| compound | symmetry | theory | average QTAIM charge of Mg [e] | average QTAIM charge of Zr [e] | average QTAIM charge of Ir [e] |
|---|---|---|---|---|---|
| MgZrIr2 | P4/mmm | r2SCAN meta-GGA | 1.62 | 1.79 | -1.71 |